First-principles data

Within HSE06+D3, orthorhombic HRhS2 (Pmn21) (-1.6% biaxial strain in the (010) plane) is found to have a theoretical direct gap E_g,dir of 1.770 eV, a strain-induced change in total energy of 4.812 meV/atom and an average in-plane stress (σ_xx + σ_yy)/2 (tensile > 0) of -3.292 GPa.

TaPd2Ni (I4/mmm) was studied in PBEsol, where its lowest zone-centre optic mode frequency (negative when imaginary) equals 137.7 cm⁻¹.

An isolated sheet of Sb2S3 was studied in HSE06@PBE (remark: doubtful: the cells may differ in a second way, such as a distortion that only some of them made, so their differences needn't come from the stated change), where its E_vac − E_CBM equals 4.02 eV.

trigonal MgCd5S5Te (P3m1) was studied in PBEsol, where its VRH shear modulus G equals 15.69 GPa, its VRH Young's modulus equals 43.04 GPa, its elastic stiffness coefficient c11 equals 78.36 GPa, its elastic stiffness coefficient c12 equals 48.11 GPa, its elastic stiffness coefficient c13 equals 41.24 GPa and its elastic stiffness coefficient c33 equals 85.32 GPa.

Within HSE06, Ta3W2 (C2/m) is found to have a formation enthalpy of -0.07 eV per atom.

cubic VCsI6 (F-43m) was studied in optPBE-vdW, where its net spin moment equals 0.04 μ_B/atom.

Cd2STe (P4/mmm) was studied in LDA, where its N(E) within ~0.2 eV of E_F equals 0.266 states/eV per atom and its Fermi-surface average of v_F equals 5.346 10⁵ m/s.

trigonal In6TeSe2S3 (P3m1) was studied in HSE06+D3, where its theoretical direct gap E_g,dir equals 0.753 eV.